Calculated properties

At the GGA-PBEsol level, HgCd2S2Se [P3m1] shows a ΔHf of -0.48 eV per atom.
According to GGA-PBE, monoclinic W₃ZrGeSi₄ [Cm, no. 8] (remark: doubtful: it includes the strain energy of another functional's geometry) has a ΔHf of -0.09 eV per atom.